DFT results

[r2SCAN meta-GGA] Zn3Ga2Se6 in R3, at 600 K: single-grain lattice thermal conductivity κl (a axis, 100 nm grain) = 1.6 W m⁻¹ K⁻¹, lattice thermal conductivity along the b axis within a single 100 nm grain = 1.6 W m⁻¹ K⁻¹, κL along c in a single 100 nm grain = 1.9 W m⁻¹ K⁻¹
[r2SCAN + spin-orbit coupling] orthorhombic In2Ga3As3S3 in No. 25, free holes: maximum power factor divided by relaxation time at room temperature = 11 ×10¹⁰ W/(m K² s), maximum power factor divided by relaxation time at 600 K = 21 ×10¹⁰ W/(m K² s), maximum power factor divided by relaxation time at 900 K = 29 ×10¹⁰ W/(m K² s)
[r2SCAN meta-GGA] hexagonal WRu3 in No. 187, at 300 K: median group speed of heat-carrying modes in the direction of poorest heat conduction = 1.7 km/s, median relaxation time of heat-carrying phonons along the lowest-κ direction = 12 ps
[r2SCAN meta-GGA] trigonal SrPdWO6 in No. 149: dimensionless Fröhlich coupling strength for electrons = 4.34, electron polaron binding energy Ep = 228 meV, conduction-band polaron mass = 8.5 m₀, hole Fröhlich parameter αh = 3.14, hole polaron stabilization energy = 164 meV, hole-polaron mass m_pol = 3.2 m₀
[r2SCAN meta-GGA] tetragonal ScGe2TaO8 in No. 119: highest longitudinal-optic (LO) polar mode frequency = 913 1/cm
[r2SCAN meta-GGA] CaRu2P2 in I4/mmm: mean force-constant self-term for Ca = 75 N/m, mean force-constant self-term for Ru = 273 N/m, mean force-constant self-term for P = 201 N/m
[r2SCAN + spin-orbit coupling] tetragonal Ag2AlBSe4 in No. 82, free holes: maximum power factor divided by relaxation time at room temperature = 26 ×10¹⁰ W/(m K² s), maximum power factor divided by relaxation time at 600 K = 51 ×10¹⁰ W/(m K² s), maximum power factor divided by relaxation time at 900 K = 61 ×10¹⁰ W/(m K² s)
[r2SCAN meta-GGA] triclinic Lu2Cu(SO4)2(TeO3)2 in No. 2: O a-axis RMS displacement at 298 K = 0.111 Å, root-mean-square displacement of oxygen atoms along b at 298 K = 0.118 Å, r.m.s. amplitude of thermal vibration of O along the c-axis at T = 298 K = 0.120 Å
[r2SCAN meta-GGA] tetragonal Ba8Zr3Sb4O24 in No. 139, at 600 K: heat-carrier mean free path (median) = 23 nm, median speed of heat-carrying phonons = 3.1 km/s, median phonon lifetime (heat-carrying modes) = 6.1 ps
[HSE06 + spin-orbit coupling] orthorhombic Ag3PS4 (silver thiophosphate) in No. 31, electron carriers: thermopower S with 1e+18 carriers/cm³ at 900 K = -465 μV/K, thermopower S with 1e+19 carriers/cm³ at 900 K = -272 μV/K, thermopower S with 1e+20 carriers/cm³ at 900 K = -112 μV/K
[HSE06 + spin-orbit coupling] orthorhombic Mg3Se2S in No. 71, electron carriers: thermopower S with 1e+18 carriers/cm³ at 900 K = -582 μV/K, thermopower S with 1e+19 carriers/cm³ at 900 K = -385 μV/K, thermopower S with 1e+20 carriers/cm³ at 900 K = -197 μV/K, thermopower S with 1e+21 carriers/cm³ at 900 K = -61 μV/K
[HSE06 + spin-orbit coupling] monoclinic NH4BeF3 (ammonium trifluoroberyllate) in No. 14, electron carriers: thermopower S with 1e+18 carriers/cm³ at 600 K = -521 μV/K, thermopower S with 1e+19 carriers/cm³ at 600 K = -324 μV/K, thermopower S with 1e+20 carriers/cm³ at 600 K = -145 μV/K